The N interstitial (N_{i}) in 2H-SnS2 was studied in the study of a defect in DD-RSH-CAM (with r2SCAN+rVV10's lattice and size correction), where its defect's donor level by DD-RSH-CAM, below the conduction-band bottom equals 1.43 eV, its defect's acceptor level by DD-RSH-CAM, above the valence-band top equals 1.78 eV and its defect's deepest level by DD-RSH-CAM, from the nearer band edge equals 1.35 eV. Co1 O1 Se1 Sr1 (P6_3mc, no. 186) was studied in r2SCAN+rVV10, where its shear modulus equals 32 GPa and its Young's modulus equals 83 GPa. Within r²SCAN, the (011) face of Ni3 Pt1 Si4 (P2_1/m, no. 11) (spin-restricted) is found to have a work function of 4.76 eV. B2 Os1 Ta2 (P4/mnc, no. 128) was studied in r²SCAN, where its volume equals 11.9 Å³ per atom. Within r²SCAN, the (211) face of Mn2 O7 Sm2 (Fd-3m, no. 227) (remark: with the H2O split) is found to have an adsorption energy of H2O on a metal or metalloid ion of -3.78 eV and an adsorption energy of H2O on a metal or metalloid ion less that of NH3 of -2.18 eV. The (110) surface of MgZn3Se4 (I-42m) (atoms: as cut) was studied in band alignment in G0W0 (on r2SCAN's bands) (remark: from the mean of two faces 0.5 eV apart), where its ionisation energy by G0W0 equals 6.45 eV and its electron affinity by G0W0 equals 3.25 eV. Within G0W0 with spin-orbit coupling, Cd1 O5 Se2 (C2/c, no. 15) is found to have a computed band gap of 5.43 eV. The (331) face of Ag1 Al1 Pd2 (Fm-3m, no. 225) was studied in r²SCAN, where its work function equals 4.42 eV.